Crystal & Case & Functional & Remark & Change in vacuum-level offset upon doping (positive-polarization face minus negative-polarization face) [eV] \\
\hline
a free-standing (111) film of 6 cation layers cut from polar orthorhombic (Pca21) HfO2 & polar axis c, with 1 × (OH⁻ added on the positive face and H⁺ added on the negative face), doped with 1 Al for Hf and 1 interstitial H per 45 Å² cell, dopants in the middle layers & r²SCAN on r²SCAN+rVV10 geometries & not checked against measurements; sensitive to the arrangement of H; its sign can depend on which middle layer the dopants took & -0.23 \\